DFT results

crystal  symmetry  theory  remark  result
In2S2BrI  Pmm2  rVV10  doubtful  hole mass (harmonic mean over directions) 0.593 m_e
Sc2S2Se  Immm  DFT-LDA  -  hole mass (harmonic mean over directions) 0.293 m_e; shear modulus (Hill average) 38.99 GPa; Young's modulus (Hill average) 96.96 GPa; Poisson's ratio (Hill average) 0.243; longitudinal speed of sound in a polycrystal 5.614 km/s